| crystal | case | theory | remark | result |
|---|---|---|---|---|
| a 5-atom Ru cluster on bare cubic TaN(100), distorted | lowest form found, unreacted with the surface | GGA-PBEsol | the same calculation in r2SCAN+rVV10 missed its lab check; rests on an intact structure that is metastable against reacting with the surface; a soft, vacancy-free slab, unlike the real crystal | average adatom–adatom binding energy per atom of the cluster, isolated-adatom reference (positive = attractive) 0.71 eV; dissociation energy for loss of one atom as an isolated adatom 1.29 eV |
| Cu_3 cluster on the clean m-HfO2(-111) surface | unreacted adsorbed state | GGA-PBEsol | the same calculation in r2SCAN+rVV10 missed its lab check; the heaped form may be barely stable, or a saddle | energy of the heaped or upright form less the flat-lying form 0.38 eV |
| amorphous InGaZnO4 quenched at 3 K/ps | In atom (bonded to 6 O; 3.83 Å from the defect) at interstitial H (charge -1; as H on metal; nearest metals In at 1.8 Å, Ga at 1.9 Å, Ga at 2.5 Å, Ga at 2.8 Å and In at 3.8 Å) | LAK on r²SCAN geometries | such values missed their lab check, which had only other elements; a learned potential made the glass; usually not the lowest form at this charge; includes a lasting rearrangement of the glass | ¹¹⁵In quadrupolar coupling constant C_Q 192 MHz |
| a single Sb adatom on monolayer WSe2 | unreacted with the surface | r²SCAN+rVV10 | this method missed its lab check | energy required to remove the adatom from the surface to vacuum as a free atom 0.25 eV |